First-principles data

Al3GaInSb5 (Cm, no. 8) / evGW0@r2SCAN / energy at which optical absorption first reaches 10 per micrometre: 2.467 eV / reflectance (589 nm): 35.43 % / refractive index at a wavelength of 589 nm: 3.930 / refractive index at a wavelength of 193 nm: 0.999 / extinction coefficient k at 193 nm: 2.564
C3NTi4 (Pm-3m, no. 221), neutral titanium-site vacancy (next to 6 C), 32-atom cell / r²SCAN / D(E) averaged from about 0.4 eV below to about 0.4 eV above EF: 0.254 states/eV per atom